Er:HfO$_2$ in the antipolar Pbca phase, 6.25 cation% Er, with compensating V_O on 1.56% of O sites (clamped to the polar phase's (111) plane at +2% biaxial strain, in its own lowest orientation, one quasi-random Hf30Er2O63 cell) was studied in DFT (PBEsol) (remark: not checked against measurements), where its pseudocubic short-axis length equals 5.084 Å, its b$_{pc}$ (a$_{pc}$ ≤ b$_{pc}$ ≤ c$_{pc}$) equals 5.103 Å and its longest pseudocubic lattice constant equals 5.261 Å.
the gas-phase reaction TaH$_3$Cl$_2$ + H$_2$ → TaH$_4$Cl + HCl was studied in collision-limit rate theory on CCSD(T)//ωB97X-D3(BJ) (remark: the same calculation in ωB97M-V missed its lab check on rates; no saddle was found, and the real rate may be far lower), where its upper limit to log₁₀ k at 100 °C (high-pressure limit, k in cm³ molecule⁻¹ s⁻¹) equals -36.4, its upper limit to log₁₀ k at 200 °C (high-pressure limit, k in cm³ molecule⁻¹ s⁻¹) equals -30.3, its upper limit to log₁₀ k at 300 °C (high-pressure limit, k in cm³ molecule⁻¹ s⁻¹) equals -26.4 and its upper limit to log₁₀ k at 400 °C (high-pressure limit, k in cm³ molecule⁻¹ s⁻¹) equals -23.6.
diffusion of the interstitial H along the (101)[010] symmetric tilt grain boundary in θ-CuAl2 was studied in DFT (r2SCAN) (remark: not checked against measurements; a lower structure of the clean boundary exists), where its E$_{seg}$ relative to the same defect in bulk CuAl$_2$ (negative = bound) equals -0.13 eV.
Within DD-PBE0 on HSE06 geometries, C on O's site next to Ga on Al's site in alpha-Al2O3 in R-3c (charge 0, spin 1, about C1 symmetry, nucleus: Ga with 1 C at 1.90 Å and 5 O at 1.90 to 2.11 Å, part of the defect, 1.9 Å from the atom with the most spin) (remark: the isotropic part lacks core polarization) is found to have an isotropic hf interaction constant a of ⁶⁹Ga of -44.9 MHz and a Ga-69 dipolar hyperfine constant A$_{dip}$ (A∥ = A$_{iso}$ + 2A_dip) of 6.42 MHz.
Within LAK on r2SCAN geometries, an O atom (bonded to 2 In and 1 Ga; 2.90 Å from the defect) at interstitial H (charge +1; as a hydroxyl; nearest metals Ga at 2.3 Å, In at 2.6 Å, In at 2.7 Å, In at 2.9 Å and In at 2.9 Å) in amorphous In-Ga-Zn oxide (In:Ga:Zn = 2:3:1) (remark: such values missed their lab check; a learned potential made the glass) is found to have an electric quadrupole coupling constant C_Q of the O-17 nucleus of 4.84 MHz.
The point defect Be$_{\mathrm{Al}}$ in cubic ordered Ga$_{0.875}$Al$_{0.125}$As in F-43m (an ordered alloy) was studied in DFT (r2SCAN), where its Bader charge on Be for defect charge state q = -1 equals 1.58 e.
Within DFT (r2SCAN), an O atom (bonded to 1 Ga and 3 Zn; to 1 Ga and 2 Zn without the defect; 3.83 Å from the defect) at an O vacancy holding one H (charge +1; as H on metal; the missing O was bonded to 2 Ga and 1 Zn; nearest metals Ga at 1.8 Å, Ga at 2.7 Å, Zn at 3.0 Å, Zn at 3.5 Å and Ga at 3.6 Å) in amorphous Ga-Zn oxide (Ga:Zn = 1:1) (remark: not checked against measurements; a learned potential made the glass; without the cell's charged background, about 0.2 eV higher per unit of positive charge; with the core hole its sign may differ) is found to have an O 1s BE shift (initial state only) vs. mean O BE of the defect-free film of -0.11 eV and a ΔE$_B$(O 1s, initial state) with respect to the same site in the defect-free cell of 0.39 eV.
Si at the coincidence boundary between Rh (111) and TiN (001) (one solute atom per 1.00 nm², matched at 16:11 surface cells, rotated by 4.3°, TiN strained by 2.4% and -0.8%) was studied in DFT (PBEsol) (remark: the same calculation in r2SCAN missed its lab check; an idealized interface, with no sites tried inside the TiN), where its ΔW$_{sep}$ per solute atom (Rice-Wang), solute on the TiN fracture surface, negative for embrittlement equals 2.65 eV.
a near-interface Si dangling-bond defect backed by one Si and two O in SiO$_2$ on Si(111) (1.4 Å into the amorphous SiO2 from interface 1, total charge 0, reaction: Si• + H2O → Si-OH + H) was studied in LC-ωPBE (remark: one path at one site in one model; the bonds that change differ from those named; the released atom ends up bonded, not free; an end point may not be fully relaxed; the path dips below its end; only one step of a longer route, starting from an intermediate; not checked against measurements), where its ΔE$_{FS}$ vs. DB⁰ + H$_2$O(g) equals -0.96 eV.
the reaction TiF4* + Al* → TiF3* + AlF* on Al-terminated γ-TiAl(110) precovered with 17.5 Al per nm² (1.37 nm² cell) was studied in harmonic transition-state theory on RPBE//rev-vdW-DF2 (remark: the barrier may be too low, as DFT didn't follow the whole path; may be too fast, as any rise to the separated fragments isn't counted), where its base-10 logarithm of the per-site forward rate constant in s⁻¹ at 200 °C and unit coverages equals 6.4, its base-10 logarithm of the per-site forward rate constant in s⁻¹ at 300 °C and unit coverages equals 7.7 and its base-10 logarithm of the per-site forward rate constant in s⁻¹ at 400 °C and unit coverages equals 8.6.
Within PW6B95-D3(BJ)//ωB97X-D3(BJ), the reactant complex of the gas-phase abstraction Rh(Me-amd)(CO)2 + NH2 → Rh(CH3NC(CH2)NCH3)(CO)2 + NH3 (doublet; Me-amd: N,N'-dimethylacetamidinate) (remark: not checked against measurements) is found to have a H$_{rel}$ (298 K, separated reactants as zero) of -15.2 kJ mol⁻¹.
Within r2SCAN molecular dynamics, the recoil ejection of SiCl3 from the surface of Si(111):H (1 H per top Si) + 5.2 HCl/nm² (kick along the outward normal to the group SiCl3 as a whole, which has 1 Si-Si bond to the surface and whose Si lies 1.72 Å below the highest atom, 1.15 nm² cell at 0 K, one trajectory after a recoil of 6.102 eV, the departing fragment being the kicked atoms with any ligands that hung on them, less any that have broken away) is found to have a normal kinetic energy of the departing fragment at 185.59 fs of 0.56 eV.